Simulation summary

Task: estimate the r2SCAN+rVV10 result for Hf(N(CH3)2)4 on the bare (110) surface of GaP (not dissociated, surface concentration 0.80E14 cm-2).
Answer: shortest bond from adsorbate Hf to surface P 2.87 Å, shortest bond from adsorbate N to surface Ga 2.02 Å, largest change in Hf-N bond length on adsorption 0.315 Å, largest change in C-N bond length on adsorption 0.043 Å and largest change in C-H bond length on adsorption -0.012 Å